Simulation summary

PBEsol on r²SCAN+rVV10 geometries predicts that a free-standing (111) film of 4 cation layers cut from cubic P-43m ZrO2 (bare, held to its symmetry) (remark: not checked against measurements; keeps its phase only while its symmetry is held) has a surface energy (mean of both faces) of 1.13 J/m2, an energy relative to the bulk monoclinic (P21/c) phase of 498.5 meV per cation and a magnitude of the difference between its faces' vacuum levels of 0.06 eV.